Calculated properties

According to r2SCAN, an In atom (neighbours O at 2.03, 2.09, 2.13, 2.29 and 2.35 Å; nearest metal In at 3.13 Å; 2.31 Å from the defect) at an O vacancy (charge +2; the missing O was bonded to 3 In; nearest metals In at 2.0 Å, In at 2.3 Å, Zn at 3.3 Å, In at 3.3 Å and In at 3.6 Å) in a-InZnO (In:Zn = 2:1) (remark: such values missed their lab check, which had only other elements; a learned potential made the glass; the structure isn't a minimum in HSE06; includes a lasting rearrangement of the glass) has a QCC C_Q for In-115 of 418 MHz and an electric-field-gradient (EFG) asymmetry η of 0.66.
At the r2SCAN with semicore states level, an In atom (bonded to 5 O at 2.03 to 2.26 Å) in a-InGaO (In:Ga = 3:1) (defect-free, melt-quenched sample 6) (remark: such values missed their lab check, which had only other elements; a learned potential made the glass) shows a QCC C_Q for In-115 of -282 MHz.
According to r2SCAN, an In atom (bonded to 5 O; to 6 O without the defect; 3.33 Å from the defect) at an O vacancy (charge +2; the missing O was bonded to 3 In; nearest metals In at 1.8 Å, In at 2.1 Å, In at 2.5 Å, In at 3.3 Å and Ga at 3.3 Å) in amorphous In-Ga oxide (In:Ga = 2:1) (remark: such values missed their lab check, which had only other elements; a learned potential made the glass; includes a lasting rearrangement of the glass) has a QCC C_Q for In-115 of -177 MHz and an electric-field-gradient (EFG) asymmetry η of 0.61.
At the r2SCAN level, an In atom (with a share of the trapped electrons; neighbours O at 2.15, 2.31, 2.32, 2.51, 2.55 and 2.65 Å; nearest metal In at 2.95 Å; 2.65 Å from the defect) at interstitial H (charge -1; as a hydroxyl; nearest metals Ga at 2.4 Å, Ga at 2.5 Å, Zn at 2.5 Å, In at 2.7 Å and In at 2.7 Å) in amorphous indium gallium zinc oxide with an atomic ratio of In:Ga:Zn = 3:2:1 (remark: such values missed their lab check, which had only other elements; a learned potential made the glass; it may ionize in a larger cell; metals trap two of the electrons, and in HSE06 such forms are almost never as stable as charge +1) shows a QCC C_Q for In-115 of 238 MHz and an electric-field-gradient (EFG) asymmetry η of 0.66.
According to r2SCAN with semicore states, an In atom (bonded to 5 O at 2.10 to 2.18 Å) in amorphous indium gallium zinc oxide with an atomic ratio of In:Ga:Zn = 2:1:2 (defect-free, melt-quenched sample 7) (remark: such values missed their lab check, which had only other elements; a learned potential made the glass) has a QCC C_Q for In-115 of 180 MHz.
According to HSE06 on r2SCAN geometries, an In atom (bonded to 5 O; 3.44 Å from the defect) at interstitial H (charge -1; as a hydroxyl; nearest metals Ga at 2.3 Å, Ga at 2.5 Å, In at 2.5 Å, In at 3.2 Å and In at 3.2 Å) in a-InGaO (In:Ga = 1:1) (remark: such values missed their lab check, which had only other elements; a learned potential made the glass; metals trap two of the electrons, and in HSE06 such forms are almost never as stable as charge +1; includes a lasting rearrangement of the glass) has a QCC C_Q for In-115 of 211 MHz.
At the r2SCAN level, an In atom (bonded to 5 O; 3.94 Å from the defect) at an O vacancy (charge +2; the missing O was bonded to 4 In; nearest metals In at 2.1 Å, In at 2.4 Å, In at 2.6 Å, In at 3.1 Å and In at 3.1 Å) in amorphous In-Zn oxide (In:Zn = 5:1) (remark: such values missed their lab check, which had only other elements; a learned potential made the glass) shows a QCC C_Q for In-115 of -197 MHz and an electric-field-gradient (EFG) asymmetry η of 0.55.
According to LAK on r2SCAN geometries, an In atom (bonded to 4 O; 3.53 Å from the defect) at an O vacancy holding one H (charge +1; as H on metal; the missing O was bonded to 1 In, 1 Ga and 2 Zn; nearest metals Ga at 1.8 Å, Zn at 2.0 Å, In at 2.5 Å, Zn at 2.6 Å and Ga at 3.2 Å) in amorphous indium gallium zinc oxide with an atomic ratio of In:Ga:Zn = 1:1:4 (remark: such values missed their lab check, which had only other elements; a learned potential made the glass; the sign means little, as η is near 1) has a QCC C_Q for In-115 of -192 MHz.
According to r2SCAN, an In atom (bonded to 5 O; 3.32 Å from the defect) at an O vacancy (charge 0; the missing O was bonded to 4 Zn; nearest metals Zn at 1.6 Å, Zn at 1.8 Å, Zn at 1.8 Å, Zn at 2.2 Å and Zn at 2.7 Å) in a-InZnO (In:Zn = 1:5) (remark: such values missed their lab check, which had only other elements; a learned potential made the glass; it may ionize in a larger cell; the sign means little, as η is near 1) has a QCC C_Q for In-115 of -149 MHz and an electric-field-gradient (EFG) asymmetry η of 0.91.
At the LAK on r2SCAN geometries level, an In atom (bonded to 6 O; 2.78 Å from the defect) at interstitial H (charge +1; as a hydroxyl; nearest metals In at 2.6 Å, Zn at 2.7 Å, In at 2.8 Å, In at 2.8 Å and Ga at 2.9 Å) in amorphous indium gallium zinc oxide with an atomic ratio of In:Ga:Zn = 5:1:6 (remark: such values missed their lab check, which had only other elements; a learned potential made the glass; the sign means little, as η is near 1) shows a QCC C_Q for In-115 of 213 MHz.
According to LAK on r2SCAN geometries, an In atom (bonded to 6 O; 3.90 Å from the defect) at interstitial H (charge -1; as H on metal; nearest metals In at 1.9 Å, In at 2.0 Å, In at 2.8 Å, In at 3.3 Å and In at 3.6 Å) in amorphous form of In2O3 (remark: such values missed their lab check, which had only other elements; a learned potential made the glass; usually not the lowest form at this charge) has a QCC C_Q for In-115 of -190 MHz.
At the HSE06 on r2SCAN geometries level, an In atom (bonded to 5 O and 1 H; to 5 O without the defect; 2.07 Å from the defect) at an O vacancy holding one H (charge -1; as H on metal; the missing O was bonded to 3 In and 1 Zn; nearest metals In at 1.6 Å, In at 2.0 Å, Zn at 2.1 Å, In at 2.7 Å and In at 3.4 Å) in amorphous indium gallium zinc oxide with an atomic ratio of In:Ga:Zn = 5:1:3 (remark: such values missed their lab check, which had only other elements; a learned potential made the glass; it may ionize in a larger cell; metals trap two of the electrons, and in HSE06 such forms are almost never as stable as charge +1) shows a QCC C_Q for In-115 of -139 MHz.
At the LAK on r2SCAN geometries level, an In atom (bonded to 6 O; 3.09 Å from the defect) at an O vacancy with one H 3.4 Å away (charge -1; as H on metal; the missing O was bonded to 2 In, 1 Ga and 1 Zn; the metals nearest to the vacant site are In at 1.9 Å, In at 1.9 Å, In at 2.5 Å, Zn at 2.5 Å and Ga at 3.3 Å) in amorphous indium gallium zinc oxide with an atomic ratio of In:Ga:Zn = 3:1:1 (remark: such values missed their lab check, which had only other elements; a learned potential made the glass; metals trap two of the electrons, and in HSE06 such forms are almost never as stable as charge +1) shows a QCC C_Q for In-115 of 277 MHz.
According to LAK on r2SCAN geometries, an In atom (bonded to 6 O at 2.10 to 2.32 Å) in amorphous indium gallium zinc oxide with an atomic ratio of In:Ga:Zn = 10:1:1 (defect-free, melt-quenched sample 6) (remark: such values missed their lab check, which had only other elements; a learned potential made the glass) has a QCC C_Q for In-115 of 209 MHz.
According to HSE06 on r2SCAN geometries, an In atom (bonded to 6 O; 3.93 Å from the defect) at an O vacancy (charge 0; the missing O was bonded to 2 In and 1 Ga; nearest metals In at 1.6 Å, Ga at 1.8 Å, In at 2.7 Å, Ga at 3.0 Å and Ga at 3.3 Å) in a-InGaO (In:Ga = 1:2) (remark: such values missed their lab check, which had only other elements; a learned potential made the glass) has a QCC C_Q for In-115 of -186 MHz.
At the HSE06 on r2SCAN geometries level, an In atom (bonded to 4 O; to 6 O without the defect; 2.62 Å from the defect) at an O vacancy holding one H (charge +1; as H on metal; the missing O was bonded to 4 In; nearest metals In at 2.1 Å, In at 2.3 Å, In at 2.5 Å, In at 2.6 Å and Ga at 3.3 Å) in amorphous indium gallium zinc oxide with an atomic ratio of In:Ga:Zn = 4:1:1 (remark: such values missed their lab check, which had only other elements; a learned potential made the glass) shows a QCC C_Q for In-115 of -264 MHz.
At the r2SCAN level, an In atom (neighbours O at 2.07, 2.14, 2.14, 2.20, 2.23 and 2.62 Å; nearest metal Zn at 2.86 Å; 2.53 Å from the defect) at interstitial H (charge +1; as a hydroxyl; nearest metals Zn at 2.4 Å, In at 2.5 Å, Zn at 2.7 Å, In at 2.7 Å and Ga at 3.0 Å) in amorphous indium gallium zinc oxide with an atomic ratio of In:Ga:Zn = 2:1:3 (remark: such values missed their lab check, which had only other elements; a learned potential made the glass; includes a lasting rearrangement of the glass) shows a QCC C_Q for In-115 of -193 MHz and an electric-field-gradient (EFG) asymmetry η of 0.47.
According to LAK on r2SCAN geometries, an In atom (bonded to 5 O; to 6 O without the defect; 2.38 Å from the defect) at an O vacancy (charge 0; the missing O was bonded to 3 In and 2 Zn; nearest metals Zn at 1.6 Å, In at 1.9 Å, In at 2.4 Å, Zn at 2.4 Å and In at 2.7 Å) in a-InZnO (In:Zn = 1:2) (remark: such values missed their lab check, which had only other elements; a learned potential made the glass; includes a lasting rearrangement of the glass; the sign means little, as η is near 1) has a QCC C_Q for In-115 of 222 MHz.